{"formula": "hafnium(IV) oxide (HfO2)", "sg": "#29", "case": "(Y_Hf–Zr_Hf) defect complex, charge 0, spin 1/2, about C1 symmetry, nucleus: Hf with 7 O at 2.02 to 2.22 Å, 2.2 Å from the atom with the most spin", "xc": "DD-PBE0 on HSE06 geometries", "remark": "the electron may be partly the host's own", "∫(ρ↑ − ρ↓) dV over the atom's Voronoi cell [electrons]": -0.018}
{"formula": "alpha-quartz SiO2", "sg": "P3221", "case": "S on O's site next to Zr on Si's site, net spin 1 μB at charge -1 and 0 μB at charge -2", "xc": "DD-r2SCAN", "remark": "it has rearranged away from the named sites; a lower electronic state was found; such values missed their lab check", "ΔE_rel at q = -1, initial geometry q = -2 [eV]": 2.60, "ΔE_rel at q = -2, initial geometry q = -1 [eV]": 2.43}
{"formula": "Nb in place of one Ni atom 4.3 Å below the Al-terminated NiAl(100) surface", "xc": "BEEF-vdW on rescaled rev-vdW-DF2 geometries", "remark": "the same calculation in rev-vdW-DF2 missed its lab check on pure metals; the clean slab may be magnetic", "E_sub (Nb from Nb(s), Ni to FM Ni(s)) [eV]": 2.46}
{"formula": "amorphous mixed oxide of indium, gallium and zinc in the atomic proportions 2:3:1", "case": "O atom (bonded to 3 In and 1 Zn; 2.74 Å from the defect) at an O vacancy (charge 0; the missing O was bonded to 2 In, 1 Ga and 1 Zn; nearest metals Zn at 1.6 Å, Ga at 1.7 Å, In at 2.4 Å, In at 2.6 Å and In at 3.5 Å)", "xc": "LAK on r2SCAN geometries", "remark": "such values missed their lab check; a learned potential made the glass", "¹⁷O QCC (C_Q) [MHz]": -4.38}
{"formula": "Si2H6 adsorbed on Ge(100)-(2×1) with one OH and one H per dimer, all OH on the same side of the row", "case": "coverage 0.78 per nm², intact", "xc": "ωB97M-V//r2SCAN+rVV10", "remark": "not checked against measurements; at best metastable, as a reacted form is lower in r2SCAN+rVV10", "adsorption energy (negative if bound) [eV]": -0.57}
{"formula": "β-Si3N4(0001) terminated with 6.0 NH2 and 6.0 NH groups per nm²", "case": "reaction N-HfCl3* + NH3 → N-HfCl2(NH2)* + HCl (co-reactant's ligand exchange; following N-H* + HfCl4 → N-HfCl3* + HCl; the grafted Hf is bonded to one N and three NH2 of the surface), 1.50 nm² cell", "xc": "ωB97M-V//r2SCAN+rVV10", "remark": "r2SCAN+rVV10 missed its lab check on barriers", "reaction barrier, largest energy increase from a minimum to a saddle [eV]": 1.34}
{"formula": "amorphous Ta2O5 bearing 4.7 OH groups per square nanometer", "case": "Ti atom (in C4H13N2OTi; bonded to O and 2 N, and to 2 O of the surface) of the adsorbed product of the step O-Ti(NMe2)3* + H2O → O-Ti(NMe2)2(OH)* + HNMe2 (earlier: Ti(NMe2)4 binds at O-H and loses NMe2 as HNMe2), coverage 0.79 per nm²", "xc": "HSE06 ΔSCF on r2SCAN+rVV10 geometries", "remark": "not checked against measurements; one small patch, and a learned potential made the glass; the surface is metastable, as it has a lower form; the product may have lower forms; less sure for a transition metal in a compound", "core-level Ti 2p3/2 binding-energy shift (relative to Ti bonded to 4 N in gaseous Ti(NMe2)4) [eV]": 1.06}
{"formula": "a-GaZnO (Ga:Zn = 1:1)", "case": "O atom (bonded to 3 Ga; 2.69 Å from the defect) at an O vacancy with one H 2.5 Å away (charge -1; as H on metal; the missing O was bonded to 1 Ga and 2 Zn; the metals nearest to the vacant site are Ga at 1.6 Å, Zn at 1.7 Å, Zn at 2.2 Å, Ga at 2.9 Å and Ga at 3.3 Å)", "xc": "r2SCAN", "remark": "not checked against measurements; a learned potential made the glass; metals trap two of the electrons; without the cell's charged background, about 0.2 eV higher per unit of positive charge; with the core hole its sign may differ", "O 1s binding energy shift in the initial-state approximation, relative to the O mean in the pristine film [eV]": -0.38, "initial-state O 1s core-level binding energy shift relative to the same atom in the defect-free structure [eV]": -0.16}
{"formula": "bond scission in SiH2Br* yielding SiH2* + Br* on Si-terminated HfSi(210) (axes chosen so that b < c < a)", "xc": "harmonic transition-state theory on RPBE//rev-vdW-DF2", "lg(k_fwd/s⁻¹) at 200 °C": 8.7, "lg(k_fwd/s⁻¹) at 300 °C": 9.4, "lg(k_fwd/s⁻¹) at 400 °C": 9.8, "lg(k_rev/s⁻¹) at 300 °C, site-normalised, unit coverages": 5.8}
{"formula": "Si3Ge (space group P-4m2) in which Ti replaces 6.25% of the Ge atoms (7.5×10²⁰ cm⁻³)", "case": "ordered alloy, periodic array of neutral dopants, at the undoped r2SCAN lattice, no spin-orbit coupling", "xc": "r2SCAN", "remark": "not checked against measurements", "theoretical energy gap of the pure host crystal [eV]": 0.553, "theoretical E_LUMO − E_HOMO of the doped cell over the sampled k-points [eV]": 0.502}
{"formula": "elemental silicon (Si)", "case": "point defect Mo_Si, charge -1, 1 unpaired electron, no free-carrier scattering, 1e20 defects/cm³", "xc": "r2SCAN + T-matrix and Boltzmann transport", "remark": "this method missed its lab check on dopants that give free carriers; leaves out scattering by the defect's spin or reorientation; sensitive to a small gap between the defect's levels", "avg. phonon-defect scattering rate (ΔIFC only, f = 1 THz) [ns⁻¹]": 0.13, "avg. phonon-defect scattering rate (ΔIFC only, f = 1.5 THz) [ns⁻¹]": 0.66, "avg. phonon-defect scattering rate (ΔIFC only, f = 2 THz) [ns⁻¹]": 2.1, "avg. phonon-defect scattering rate (ΔIFC only, f = 3 THz) [ns⁻¹]": 24, "avg. phonon-defect scattering rate (ΔIFC only, f = 4 THz) [ns⁻¹]": 150, "avg. phonon-defect scattering rate (ΔIFC only, f = 6 THz) [ns⁻¹]": 99}
{"formula": "AlOs", "sg": "#221", "case": "freestanding 1.21-nm-diameter nanowire oriented along the [110] direction, 36 atoms per repeat, as Al18Os18", "xc": "r2SCAN", "remark": "magnetic here, unlike the bulk, perhaps spuriously; functionals differ widely on its moments", "highest atom-resolved magnetic moment [μB]": 0.72, "minimum local magnetic moment (negative if antiparallel to the largest) [μB]": -0.01, "summed site magnetic moments Σm_i per 36-atom cell [μB]": 3.15}